Computed values

thermal ALD of Ir on Ir(100) using CpIr(COD) and O2, doses: 10 Pa for 2 s then 100 Pa for 10 s, with 5 s purges, cod: 1,5-cyclooctadiene | a mean-field microkinetic model on r2SCAN+rVV10//rev-vdW-DF2 (worse than guessing on published processes) (remark: this model missed its lab check; the model has no sink for the precursor's carbon, so any that stays limits growth; self-limited growth) | net areal density of Ir atoms added per cycle at 300 °C: 1.9 atoms/nm² | net areal density of Ir atoms added per cycle at 400 °C: 1.9 atoms/nm²